Q: What does harmonic transition-state theory on r2SCAN+rVV10//rev-vdW-DF2 give for the reaction HBr* → Br* + H* on Si/Ti-terminated C54-TiSi2(131) (axes a < b < c) (remark: the same calculation in rev-vdW-DF2 missed its lab check on barriers; the saddle is mainly another motion than the bond's breaking)?
A: The log₁₀ of the forward rate constant kf (s⁻¹) at 200 °C is 12.9, the log₁₀ of the forward rate constant kf (s⁻¹) at 300 °C is 13.0, the log₁₀ of the forward rate constant kf (s⁻¹) at 400 °C is 13.0, the base-10 logarithm of the per-site reverse rate constant in s⁻¹ at 300 °C and unit coverages is -5.7 and the reactive sticking coefficient at 300 °C (log10) is -0.3.

Q: What does HSE06 + transition-state theory with r2SCAN prefactors give for oxygen vacancy in amorphous In–Ga–Zn–O (In:Ga:Zn = 1:4:1) (174-atom supercell, sample 7) (remark: a learned potential made the glass; not checked against measurements)?
A: The lg(D / cm² s⁻¹) at 100 °C for q = +2 is -24.1, the lg(D / cm² s⁻¹) at 200 °C for q = +2 is -19.6, the lg(D / cm² s⁻¹) at 300 °C for q = +2 is -16.6 and the lg(D / cm² s⁻¹) at 400 °C for q = +2 is -14.6.

Q: What does CCSD(T)//ωB97X-D3(BJ) give for gaseous AlCl2Br (name: bromodichloroaluminium)?
A: The ionization energy without geometry relaxation is 11.41 eV and the adiabatic IE is 10.99 eV.

Task: estimate the HSE06 ΔSCF on r2SCAN+rVV10 geometries result for a C atom (bonded to 3 H and Ga; one of 2 alike) of intact adsorbed GaMe3 on a-Al2O3 (7.2 F/nm²) (surface concentration Γ = 0.90 nm⁻²) (remark: its lab check passed, but had no case like this; one small patch, and a learned potential made the glass; the surface is metastable, as it has a lower form; at best metastable, as a reacted form is lower; a bond of the surface opens).
Answer: C 1s binding energy (referenced to the vacuum level of the adsorbate-free surface, calibrated to one measured line) 289.98 eV

Task: estimate the r2SCAN+rVV10 result for polar orthorhombic (Pca21) ZrO2 with Si on 3.12% of the cation sites (stress-free, one quasi-random Zr31SiO64 cell, uniform polarization reversal with oxygen crossing the cation planes, through Pbcm) (remark: this method missed its lab check; real films switch at far lower fields).
Answer: forward intrinsic coercive field (maximum-slope estimate from the switching path) 17.0 MV/cm and theoretical intrinsic coercivity from the steepest slope of the polarization-reversal path, backward 17.0 MV/cm

Q: What does transition-state theory on r2SCAN+rVV10 give for the reaction O-H* + SiMe2(NMe2)2 → O-SiMe2(NMe2)* + HNMe2 (SiMe2(NMe2)2 = bis(dimethylamino)dimethylsilane) on model Ru native oxide: disordered RuO2 overlayer on Ru(0001), 3.8 OH per nm² (A = 1.57 nm², P = 10 Pa) (remark: this method missed its lab check on sticking probabilities; a higher saddle may lie on the way; includes a change of the surface's moments; includes a rearrangement of the surface; its electronic state is in doubt; one patch of a glass that a learned potential made; with estimated vibrations)?
A: The Arrhenius Ea of the reaction from the adsorbed state at 250 °C is 0.58 eV, the log10 of the prefactor of the reaction from the adsorbed state in s⁻¹ at 250 °C is 14.2 and the log10 of the first-order rate constant for reaction of the adsorbed species, in s⁻¹, at 250 °C is 8.7.

Q: What does r2SCAN-D4//PBE0-D3(BJ) give for the gas-phase reaction In(dmap)3 → In(dmap)2 + dmap (dmap: 1-dimethylamino-2-propoxo) (remark: not checked against measurements)?
A: The bond dissociation enthalpy (BDE) at 298 K is 301.9 kJ mol⁻¹.

Q: What does ωB97M-V without VV10//ωB97X-D3(BJ) give for gaseous Ru(MeCp)H (name: hydrido(methylcyclopentadienyl)ruthenium) (remark: not checked against measurements)?
A: The isotropic static electronic polarizability is 14.9 Å3.

Task: estimate the scalar-relativistic PBE0 result for a two-atom system of uncharged Zn and Ta in free space (lowest state found, E(AB) − E(A) − E(B)) (remark: not checked against measurements; lacks spin-orbit coupling, which matters here).
Answer: pair interaction energy at an interatomic distance of 1.6 Å 12.03 eV, pair interaction energy at an interatomic distance of 1.8 Å 5.279 eV, pair interaction energy at an interatomic distance of 2 Å 2.071 eV, pair interaction energy at an interatomic distance of 2.2 Å 0.522 eV, pair interaction energy at an interatomic distance of 2.4 Å -0.130 eV and pair interaction energy at an interatomic distance of 2.6 Å -0.310 eV

Q: What does PBEsol give for a Ru_Si center in 3C-silicon carbide (neutral charge state) (remark: from a small supercell, whose images affect the defect strongly)?
A: The onsite force constant Φii of the ruthenium atom along any direction is 19.1 eV/Å².

Task: estimate the r2SCAN result for substitutional Ni on the Ag site at the (111) intrinsic stacking fault in cubic silver [Fm-3m] (remark: not checked against measurements).
Answer: E_seg at the site nearest the fault plane, negative for binding 0.029 eV and minimum segregation energy among sites near the fault, negative if attractive 0.000 eV

Task: estimate the PBEsol on HSE06 geometries result for a V_Y center in cubic yttrium oxide (charge 0, spin 1/2, on the Y site with 6 O at a mean 2.28 Å, about C2 symmetry, nucleus: O with 1 O at 1.32 Å and 2 Y at 2.57 to 2.61 Å, with the most spin, mean of 2 alike).
Answer: isotropic ¹⁷O hyperfine constant A_iso -22.1 MHz, anisotropic part b of the ¹⁷O hyperfine interaction (A∥ = a_iso + 2b) -75.4 MHz and site spin magnetisation (Voronoi-cell integration) 0.448 electrons